Simulation summary

PBEsol gives BaSrTi2O6 (P4/mmm) (+2.4% uniaxial strain along [100]) a hole effective mass (harmonic mean over directions) of 1.152 m₀, a strain energy per atom of 6.176 meV per atom and a uniaxial stress (tension positive) of 6.694 GPa.

PBE predicts that C2Si (Imm2) has a hole effective mass (harmonic mean over directions) of 0.464 m₀.

PBEsol gives GaAlN2 (P3m1) (-2% biaxial strain in the (0001) plane) a hole effective mass (harmonic mean over directions) of 0.587 m₀, a strain energy per atom of 12.90 meV per atom and a half-trace of the in-plane stress tensor (compression negative) of -9.606 GPa.

LDA predicts that CuAu-ordered Ga2PAs (P-4m2, No. 115) has a hole effective mass (harmonic mean over directions) of 0.125 m₀.

PBE+D3(BJ) gives AlB7N8 (Fmm2, No. 42) (under an applied pressure of 1 GPa) a hole effective mass (harmonic mean over directions) of 1.293 m₀.

GFN1-xTB (tight binding) predicts that a nanosheet of Mo2SeS3 (uniaxial strain of +2.4% parallel to the shortest primitive vector) has a hole effective mass (harmonic mean over directions) of 1.231 m₀, a strain energy per atom of 4.105 meV per atom and a 2D uniaxial stress σ (positive in tension) of 1.696 N/m.

PBEsol predicts that AuInZr2O6 (Pmm2, No. 25) has a hole effective mass (harmonic mean over directions) of 2.230 m₀.

GLLB-SC gives MgCd5S6 (P31m, No. 157) (+3% strain along the [0001] axis, no transverse cell relaxation) a hole effective mass (harmonic mean over directions) of 0.550 m₀.

PBE predicts that InAlN2 (P3m1, No. 156) has a hole effective mass (harmonic mean over directions) of 0.393 m₀.

PBE predicts that Pb2HfZrO6 (P4mm, No. 99) has a hole effective mass (harmonic mean over directions) of 0.599 m₀.

WC predicts that K3Cl2I (P-6m2) (at 2 GPa) has a hole effective mass (harmonic mean over directions) of 0.840 m₀.

optB88-vdW gives Sc2GaAlO6 (Cm, No. 8) (-0.75% uniaxial deformation along [100]) (remark: doubtful) a hole effective mass (harmonic mean over directions) of 1.859 m₀.

PBE gives In4Ga3AlN8 (Pm, No. 6) (+3% shear, axes [001] and [010]) a hole effective mass (harmonic mean over directions) of 0.196 m₀, a strain energy per atom of 2.355 meV per atom and a shear stress component of 1.839 GPa.

MS2 predicts that chrysoberyl (beryllium aluminate) (+3.38% shear, axes [001] and [100]) has a hole effective mass (harmonic mean over directions) of 1.117 m₀.

LDA gives InGa2P3 (Cm, No. 8) a hole effective mass (harmonic mean over directions) of 0.220 m₀.

PBEsol gives Ga3AsP2O12 (C2, No. 5) (remark: doubtful) a hole effective mass (harmonic mean over directions) of 3.568 m₀.

PBEsol gives natisite-type Li2TiGeO5 a hole effective mass (harmonic mean over directions) of 1.512 m₀.

PBEsol predicts that YGaAl2O6 (R3, No. 146) (remark: doubtful) has a hole effective mass (harmonic mean over directions) of 2.207 m₀.

PBE predicts that Y4InN5 (R-3m) has a hole effective mass (harmonic mean over directions) of 0.459 m₀.

PBEsol predicts that TiSiO4 (P2/c) (remark: doubtful) has a hole effective mass (harmonic mean over directions) of 1.679 m₀.

PBE gives CuInW2O8 (P2, No. 3) (-1% uniaxial deformation along [001]) (remark: doubtful) a hole effective mass (harmonic mean over directions) of 3.004 m₀.

r²SCAN+D3(BJ)-ATM gives GaN (gallium nitride) ((0001)-plane biaxial strain: -0.75%) a hole effective mass (harmonic mean over directions) of 0.478 m₀, a strain energy per atom of 1.838 meV per atom and a half-trace of the in-plane stress tensor (compression negative) of -3.510 GPa. When unstrained GaN (hexagonal, P63mc) is measured, the hole mass is 0.6 m_e (298 K).

PBEsol gives AsB3O6 (C2, No. 5) (+1% uniaxial deformation along [001]) a hole effective mass (harmonic mean over directions) of 2.585 m₀, a strain energy per atom of 0.384 meV per atom and a uniaxial stress (tension positive) of 1.585 GPa.

r²SCAN+D3(BJ) gives Al2Ge4O11 (P-1, No. 2) (+0.5% uniaxial deformation along [010]) a hole effective mass (harmonic mean over directions) of 3.317 m₀, a strain energy per atom of 0.071 meV per atom and a uniaxial stress (tension positive) of 0.558 GPa.